* ZrTi5Ir6 (Immm): r2SCAN states at Fermi level with spin-orbit coupling 0.63 per eV per atom, cohesive energy with spin-orbit coupling 6.54 eV/atom
* Y3Pt3Zn (Cmcm): r2SCAN states at Fermi level with spin-orbit coupling 0.58 per eV per atom, cohesive energy with spin-orbit coupling 5.31 eV/atom
* Sr2ZnBiN (P4/mmm): r2SCAN states at Fermi level with spin-orbit coupling 0.11 per eV per atom
* La2TiIr4Ga3 (P-4m2): r2SCAN states at Fermi level with spin-orbit coupling 0.53 per eV per atom
* Ta₃Pd₇Au₂ (I4/mmm, tetragonal): r2SCAN states at Fermi level with spin-orbit coupling 0.42 per eV per atom
* Ba₂MgAu₄Sn₃ (P-4m2, tetragonal): r2SCAN states at Fermi level with spin-orbit coupling 0.40 per eV per atom
* AcRuIrSi₂ (I-4m2, tetragonal): r2SCAN states at Fermi level with spin-orbit coupling 0.43 per eV per atom
* Ir₂GeSi (P2₁/c, monoclinic): r2SCAN states at Fermi level with spin-orbit coupling 0.41 per eV per atom